Calculated properties

Calculations on the C11b MoSi2(110) / 4 atomic planes of rock-salt TiN(001) / C11b MoSi2(110) junction (stack listed bottom to top, 6:12:6 surface unit cells, maximum strain 2.5%, twist between close-packed rows of successive crystals 3° then 3°) with r2SCAN (remark: an idealized interface) yield a net Bader charge per unit area of the lower MoSi2 of -1.4 e/nm², a Bader charge per area on the TiN (positive = electron deficit) of 2.9 e/nm² and a net Bader charge per area of the upper MoSi2 of -1.4 e/nm².